Within HSE06, hydrogen interstitial close to the amorphous SiO2/amorphous InGaZnO4 interface (0.9 Å into the amorphous InGaZnO4 from interface 1, bonded to 1 O at charge +1, bonded to 2 Ga at charge -1) (remark: one site in one model; shallow levels aren't counted) is found to have a Fermi-level-independent charge state in the band gap of amorphous InGaZnO4 of 1 e.
Within HISS, substitutional gallium (Ga_Al) near the interface in an amorphous Al2O3-on-InGaZnO4 stack, both layers amorphous (0.3 Å into the amorphous InGaZnO4 from interface 1, at a site bonded to 5 O) (remark: one site in one model; shallow levels aren't counted) is found to have a Fermi-level-independent charge state in the band gap of amorphous InGaZnO4 of 0.00 e.
Within HSE06, near-interface Sn_Ga plus H in an a-HfO2/a-InGaZnO4 stack (6.2 Å into the amorphous InGaZnO4 from interface 1) (remark: one site in one model; shallow levels aren't counted) is found to have a Fermi-level-independent charge state in the band gap of amorphous InGaZnO4 of 2 e.